Calculated properties

Calculations on the recoil ejection of SiH2F from the surface of Si(110), with one H on each top Si atom, then modified (added HF: 3.2 per nm²) (kick along the outward normal to the group SiH2F as a whole, which has 1 Si-Si bond to the surface and whose Si lies 0.95 Å below the highest atom, 1.25 nm² cell at 0 K, one trajectory after a recoil of 5.3 eV) with r2SCAN molecular dynamics yield a magnetisation integrated within the SiH2F group's atomic spheres at t = 11.8 fs of 0.00 μ_B, a magnetisation integrated within the SiH2F group's atomic spheres at t = 23.8 fs of 0.00 μ_B, a magnetisation integrated within the SiH2F group's atomic spheres at t = 38.8 fs of 0.00 μ_B, a magnetisation integrated within the SiH2F group's atomic spheres at t = 55.3 fs of 0.00 μ_B, a magnetisation integrated within the SiH2F group's atomic spheres at t = 77.8 fs of 0.00 μ_B and a magnetisation integrated within the SiH2F group's atomic spheres at t = 109.3 fs of 0.33 μ_B.